At the r2SCAN meta-GGA level, amorphous InGaZnO4 with one O atom replaced by F (O site, original bond lengths Ga–O 1.86 Å, In–O 2.17 Å, Zn–O 2.18 and 2.19 Å, EF at the CBM, referenced to ½F2 and ½O2) (remark: a learned potential made the glass; not checked against measurements; one site in one model; in a larger cell the conduction band may take its electrons) shows a formation energy at charge -1 of 0.37 eV.